DFT (LDA) predicts that TiWZn6 (P4/mmm) has a min. optical phonon freq. at Γ (imag. as negative) of 123.6 cm^-1.
SCAN predicts that PtZn₂Li (Fm-3m, No. 225) has a calculated energy band gap of 0.0 eV.